First-principles data

Cs2AgCoCl6 (P-3m1); DFT-PBEsol; orientationally averaged effective hole mass (harmonic average): 3.335 m0
ordered Cs0.6Rb0.4I (C2/m); DFT (LDA); orientationally averaged effective hole mass (harmonic average): 1.155 m0
Sc3AuO6 (P-1); DFT (LDA); orientationally averaged effective hole mass (harmonic average): 1.668 m0
ZrSnPtS6 (Cm), 2D sheet, number of layers: 1; r²SCAN+rVV10; orientationally averaged effective hole mass (harmonic average): 0.409 m0
CdBr2 (R-3m), 2D sheet, number of layers: 1; rVV10; orientationally averaged effective hole mass (harmonic average): 0.892 m0
InAl5PAs5 (Cm); DFT-PBEsol; orientationally averaged effective hole mass (harmonic average): 0.225 m0
NaBeP (P-6m2); DFT (LDA); orientationally averaged effective hole mass (harmonic average): 0.586 m0
Lu4ZrTi3O14 (R-3m); DFT-r2SCAN; orientationally averaged effective hole mass (harmonic average): 1.350 m0; median energy of optical transitions: 7.779 eV
Pb6Te3SeBr4 (P1); DFT (LDA) (remark: doubtful); orientationally averaged effective hole mass (harmonic average): 0.455 m0
BeS (P-3m1); SOGGA11; orientationally averaged effective hole mass (harmonic average): 0.644 m0
K5Na3O4 (Imm2); DFT (LDA) (remark: doubtful); orientationally averaged effective hole mass (harmonic average): 3.534 m0
CuSO4 (P2_1/m), 2D sheet, layer count 2; r²SCAN+D3(BJ) (remark: not the ground state; doubtful); orientationally averaged effective hole mass (harmonic average): 3.291 m0
InGa2BNP3 (P1); TPSS; orientationally averaged effective hole mass (harmonic average): 0.395 m0
Ca6S2OCl6 (P-31m); rVV10; orientationally averaged effective hole mass (harmonic average): 1.101 m0; Voigt–Reuss–Hill shear modulus: 14.43 GPa; polycrystalline Young's modulus (Hill): 37.22 GPa; max. Γ phonon freq. (computed cell): 309.4 cm^-1; ΔH_mix relative to Ca2SCl2 (P-3m1) and Ca2OCl2 (P-3m1): 31.82 meV atom⁻¹; Poisson's ratio νH in the Hill approximation: 0.289
MgSn3O4 (C2/m); rVV10 (remark: doubtful); orientationally averaged effective hole mass (harmonic average): 1.174 m0
Al4In2PSb5 (Aem2); BEEF-vdW; orientationally averaged effective hole mass (harmonic average): 0.149 m0
Ca4Mg3CoS8 (Fmm2); DFT-r2SCAN; orientationally averaged effective hole mass (harmonic average): 1.237 m0; largest local spin magnetic moment μ_spin: 2.406 μB
RbTlZn2Sb2 (P-3m1); MS-B86bl; orientationally averaged effective hole mass (harmonic average): 0.166 m0
Pb2SnS2Se (P-3m1); r²SCAN+rVV10 (remark: doubtful: the gap is so narrow that the bands may be inverted); orientationally averaged effective hole mass (harmonic average): 0.087 m0
ordered AlP0.6Sb0.4 (Imm2); DFT (LDA); orientationally averaged effective hole mass (harmonic average): 0.328 m0
MgTl2SiTe2Se2 (C2); DFT-PBEsol; orientationally averaged effective hole mass (harmonic average): 0.366 m0; Voigt–Reuss–Hill shear modulus: 13.28 GPa; polycrystalline Young's modulus (Hill): 34.06 GPa; max. Γ phonon freq. (computed cell): 389.5 cm^-1; ΔH_mix relative to MgTl2SiTe4 (I-42m) and MgTl2SiSe4 (I-42m): 6.134 meV atom⁻¹; Poisson's ratio νH in the Hill approximation: 0.283
Cs2AgCuO4 (Amm2); DFT-r2SCAN (remark: doubtful); orientationally averaged effective hole mass (harmonic average): 2.289 m0
Zr2Sn2S7Se (Pm), 2D sheet, layer count 2; r²SCAN+D3(BJ) (remark: doubtful); orientationally averaged effective hole mass (harmonic average): 0.454 m0
YLuO3 (R3c); r²SCAN+D3(BJ) (remark: doubtful); orientationally averaged effective hole mass (harmonic average): 2.396 m0